Simulation summary

When cesium lead tantalum oxide (CsPbTaO4) (space group P21/m, #11) is calculated with r²SCAN+rVV10 shifted to the HSE06 gap, the refractive index (589 nm, 39° from c) is 1.91, the refractive index n along [010] at λ = 589 nm is 1.97 and the index of refraction at 589 nm along a principal axis tilted 13° from a is 1.98. When C16H14BrNO2S2 (space group P-1, #2) is calculated with r²SCAN+rVV10 shifted to the HSE06 gap, the refractive index (589 nm, 50° from c) is 1.77, the index of refraction at 33° to the b-axis for a wavelength of 589 nm is 1.96 and the index of refraction at 589 nm along a principal axis tilted 36° from a is 2.06. When C12H12Eu2O16 (space group P-1, #2) is calculated with r²SCAN+rVV10 shifted to the HSE06 gap, the index of refraction at 42° to the b-axis for a wavelength of 589 nm is 1.60, the index of refraction at 589 nm along a principal axis tilted 35° from a is 1.76 and the refractive index (589 nm, 4° from c) is 1.84. We ran r²SCAN shifted to the HSE06 gap on MgCN2 (space group P63/mmc, #194) and found that its refractive index perpendicular to the c axis at 589 nm is 1.62 and its refractive index at 589 nm for light polarized along c is 2.35. When potassium lanthanum neodymium telluride (K3La2NdTe6) (space group C2/m, #12) is calculated with r²SCAN+rVV10 shifted to the HSE06 gap, the refractive index n for 589 nm light polarised normal to (001) is 2.57, the refractive index n along [010] at λ = 589 nm is 2.85 and the refractive index at 589 nm for light polarized along a is 2.86. We ran r²SCAN+rVV10 shifted to the HSE06 gap on LaTeCl (space group P4/nmm, #129) and found that its refractive index perpendicular to the c axis at 589 nm is 3.14 and its refractive index at 589 nm for light polarized along c is 2.86. We ran r²SCAN shifted to the HSE06 gap on potassium indium fluoride (K3InF7) (space group Cm, #8) and found that its index of refraction at 589 nm along a principal axis tilted 18° from a is 1.40, its refractive index (589 nm, 58° from c) is 1.44 and its refractive index n along [010] at λ = 589 nm is 1.55. When AgB3F12 (space group R3c, #161) is calculated with r²SCAN shifted to the HSE06 gap, the refractive index perpendicular to the c axis at 589 nm is 2.26 and the refractive index at 589 nm for light polarized along c is 2.47. When Gd2TeO6 (space group P212121, #19) is calculated with r²SCAN shifted to the HSE06 gap, the refractive index at 589 nm for light polarized along a is 1.96, the refractive index n along [010] at λ = 589 nm is 1.94 and the refractive index at 589 nm for light polarized along c is 1.96. When CuMg2(PO4)2 (space group P-1) is calculated with r²SCAN shifted to the HSE06 gap, the refractive index (589 nm, 17° from c) is 1.60, the index of refraction at 23° to the b-axis for a wavelength of 589 nm is 1.69 and the index of refraction at 589 nm along a principal axis tilted 29° from a is 1.71. When Hg2GeSiP4 (space group I-4, #82) is calculated with r²SCAN shifted to the HSE06 gap, the refractive index perpendicular to the c axis at 589 nm is 4.26 and the refractive index at 589 nm for light polarized along c is 4.33. When In3SCl7 (space group P3m1, #156) is calculated with r²SCAN+rVV10 shifted to the HSE06 gap, the refractive index perpendicular to the c axis at 589 nm is 1.99 and the refractive index at 589 nm for light polarized along c is 1.95. We ran r²SCAN shifted to the HSE06 gap + spin-orbit coupling on K3Bi2ScSe6 (space group C2/m) and found that its refractive index n for 589 nm light polarised normal to (001) is 3.23, its refractive index at 589 nm for light polarized along a is 4.86 and its refractive index n along [010] at λ = 589 nm is 4.90. We ran r²SCAN+U shifted to the HSE06 gap on cadmium iron fluoride (CdFe2F6) (space group P42/mnm, #136) and found that its refractive index perpendicular to the c axis at 589 nm is 1.56 and its refractive index at 589 nm for light polarized along c is 1.57. We ran r²SCAN+rVV10 shifted to the HSE06 gap on TlBSe4 (space group C2/c, #15) and found that its refractive index at 589 nm for light polarized along a is 2.80, its refractive index n along [010] at λ = 589 nm is 3.00 and its refractive index n for 589 nm light polarised normal to (001) is 3.28. When Li2PbSiSeS3 (space group Cm) is calculated with r²SCAN shifted to the HSE06 gap + spin-orbit coupling, the index of refraction at 589 nm along a principal axis tilted 27° from a is 3.01, the refractive index n along [010] at λ = 589 nm is 3.03 and the refractive index (589 nm, 12° from c) is 3.44. When C4H6Cl2N2OV (space group P-1, #2) is calculated with r²SCAN+rVV10 shifted to the HSE06 gap, the index of refraction at 45° to the b-axis for a wavelength of 589 nm is 1.68, the index of refraction at 589 nm along a principal axis tilted 38° from a is 1.71 and the index of refraction at 51° to the b-axis for a wavelength of 589 nm is 1.79. When ZrVO4 (space group Cmmm) is calculated with r²SCAN+U shifted to the HSE06 gap, the refractive index at 589 nm for light polarized along a is 2.44, the refractive index n along [010] at λ = 589 nm is 2.29 and the refractive index at 589 nm for light polarized along c is 2.48. When BaAl2SiS6 (space group P1) is calculated with r²SCAN shifted to the HSE06 gap, the refractive index (589 nm, 24° from c) is 2.24, the index of refraction at 589 nm along a principal axis tilted 41° from a is 2.25 and the index of refraction at 589 nm along a principal axis tilted 60° from a is 2.28. We ran r²SCAN+rVV10 shifted to the HSE06 gap on Na2RbSbS4 (space group I-42m, #121) and found that its refractive index perpendicular to the c axis at 589 nm is 2.08 and its refractive index at 589 nm for light polarized along c is 2.04. When CdICl (space group P21/m, #11) is calculated with r²SCAN+rVV10 shifted to the HSE06 gap, the index of refraction at 589 nm along a principal axis tilted 24° from a is 2.08, the refractive index (589 nm, 29° from c) is 2.11 and the refractive index n along [010] at λ = 589 nm is 2.14. We ran r²SCAN+U shifted to the HSE06 gap on potassium cerium holmium oxide (K4CeHo3O8) (space group R-3m, #166) and found that its refractive index perpendicular to the c axis at 589 nm is 1.86 and its refractive index at 589 nm for light polarized along c is 1.78. We ran r²SCAN shifted to the HSE06 gap + spin-orbit coupling on TlBCl4 (space group P-421c, #114) and found that its refractive index perpendicular to the c axis at 589 nm is 1.85 and its refractive index at 589 nm for light polarized along c is 1.88. We ran r²SCAN shifted to the HSE06 gap on Bi2O2F6 (space group P21/c, #14) and found that its index of refraction at 589 nm along a principal axis tilted 42° from a is 1.67, its refractive index n along [010] at λ = 589 nm is 1.69 and its refractive index (589 nm, 47° from c) is 1.77. When Li4MnW3O12 (space group P2) is calculated with r²SCAN+U shifted to the HSE06 gap, the refractive index n along [010] at λ = 589 nm is 2.12, the index of refraction at 589 nm along a principal axis tilted 11° from a is 2.14 and the refractive index (589 nm, 12° from c) is 2.23. We ran r²SCAN+rVV10 shifted to the HSE06 gap on Cu2MgSiTe3S (space group Cm) and found that its refractive index at 589 nm for light polarized along a is 3.15, its refractive index n along [010] at λ = 589 nm is 3.28 and its refractive index n for 589 nm light polarised normal to (001) is 3.44. We ran r²SCAN+rVV10 shifted to the HSE06 gap on Ca2InCl5 (space group Cmcm) and found that its refractive index at 589 nm for light polarized along a is 1.87, its refractive index n along [010] at λ = 589 nm is 1.85 and its refractive index at 589 nm for light polarized along c is 1.84. We ran r²SCAN shifted to the HSE06 gap on Zn2TeF8 (space group C2/m, #12) and found that its index of refraction at 589 nm almost perpendicular to the ab-plane is 1.70, its refractive index n along [010] at λ = 589 nm is 1.73 and its index of refraction at 589 nm along a principal axis tilted 9° from a is 1.74. When CoSbP (space group P21/c, #14) is calculated with r²SCAN shifted to the HSE06 gap, the index of refraction at 589 nm along a principal axis tilted 38° from a is 5.40, the refractive index (589 nm, 13° from c) is 5.51 and the refractive index n along [010] at λ = 589 nm is 5.81. When MnTiF6·6H2O (space group R-3, #148) is calculated with r²SCAN+U+rVV10 shifted to the HSE06 gap, the refractive index perpendicular to the c axis at 589 nm is 1.47 and the refractive index at 589 nm for light polarized along c is 1.48. When ScCsP2Se7 (space group C2, #5) is calculated with r²SCAN+rVV10 shifted to the HSE06 gap, the refractive index n for 589 nm light polarised normal to (001) is 2.53, the refractive index n along [010] at λ = 589 nm is 2.69 and the refractive index at 589 nm for light polarized along a is 2.82. We ran r²SCAN+rVV10 shifted to the HSE06 gap on C12H24CdN10O10 (space group P-1, #2) and found that its index of refraction at 30° to the b-axis for a wavelength of 589 nm is 1.49, its refractive index (589 nm, 50° from c) is 1.82 and its refractive index (589 nm, 44° from c) is 1.86.